DFT results

PBEsol predicts that AuPd4 in R-3m (on the lattice of AuAg4) has a mean distance to the nearest neighbour of 2.833 Å and a mean distance from the Pd site to its 12 nearest neighbours of 2.860 Å.
PBE gives MoHfN$_2$ in P$\bar{6}$m2, no. 187 (ε$_{biax}$ = +2.4% in the (11$\bar{2}$0) plane, all other strains zero) a mean distance to the nearest neighbour of 2.268 Å, a shortest distance from Hf to its first shell of neighbours of 2.294 Å and a longest distance from Hf to its first shell of neighbours of 2.315 Å.
PBE predicts that beta-Sn in I41/amd (+2% biaxial strain in the (001) plane, other dimensions held) has a mean distance to the nearest neighbour of 3.131 Å, a shortest distance from Sn to its first shell of neighbours of 3.131 Å and a longest distance from Sn to its first shell of neighbours of 3.228 Å.
PBEsol gives a nanosheet of ordered Sn$_{0.5}$Ge$_{0.5}$Te (+2% equibiaxial in-plane strain) a mean distance to the nearest neighbour of 2.786 Å, a height between the outermost atoms of 2.991 Å, a shortest distance from Te to its first shell of neighbours of 2.713 Å and a longest distance from Te to its first shell of neighbours of 3.270 Å.
PBE gives ordered Ge$_{0.5}$Sn$_{2.5}$N$_4$ in Pm, no. 6 (sheared by +4.5% between the [001] and [010] axes) a mean distance to the nearest neighbour of 1.996 Å, a shortest distance from Ge to its first shell of neighbours of 1.862 Å and a longest distance from Ge to its first shell of neighbours of 1.976 Å.
r2SCAN predicts that Ge$_3$Hf$_3$N$_8$ in P$\bar{6}$, no. 174 (ε$_{biax}$ = -3% in the (0001) plane, all other strains zero) has a mean distance to the nearest neighbour of 1.877 Å, a shortest distance from Ge to its first shell of neighbours of 1.812 Å and a longest distance from Ge to its first shell of neighbours of 1.894 Å.
r2SCAN predicts that ordered AlP$_{0.2}$As$_{0.8}$ in R3m, no. 160 (lattice parameters set to Ga$_5$PAs$_4$ values) has a mean distance to the nearest neighbour of 2.424 Å and a mean distance from the Al site to its 4 nearest neighbours of 2.435 Å.
PBE predicts that BiInO3 in Pnma (+3% biaxial strain in the (001) plane, other dimensions held) has a mean distance to the nearest neighbour of 2.242 Å, a shortest distance from Bi to its first shell of neighbours of 2.221 Å and a longest distance from Bi to its first shell of neighbours of 2.290 Å.
PBE predicts that Mg6CuSn in Amm2 (+3% biaxial strain in the (001) plane, other dimensions held) has a mean distance to the nearest neighbour of 2.967 Å, a shortest distance from Cu to its first shell of neighbours of 2.780 Å and a longest distance from Cu to its first shell of neighbours of 3.641 Å.
PBE predicts that BaCaSb4 in Pm (+1.6% biaxial strain in the (001) plane, other dimensions held) has a mean distance to the nearest neighbour of 3.135 Å, a shortest distance from Ca to its first shell of neighbours of 3.339 Å and a longest distance from Ca to its first shell of neighbours of 3.686 Å.
r²SCAN+D3(BJ) predicts that ordered Hf$_{0.5}$Zr$_{0.5}$Se$_{1.5}$Te$_{0.5}$ in P3m1, no. 156 (ε$_{biax}$ = -1.5% in the (0001) plane, all other strains zero) has a mean distance to the nearest neighbour of 2.698 Å, a shortest distance from Se to its first shell of neighbours of 2.637 Å and a longest distance from Se to its first shell of neighbours of 2.685 Å.
PBEsol gives Pt2GeSi in Pmc21 (+2% biaxial strain in the (001) plane, other dimensions held) a mean distance to the nearest neighbour of 2.449 Å, a shortest distance from Ge to its first shell of neighbours of 2.510 Å and a longest distance from Ge to its first shell of neighbours of 3.008 Å.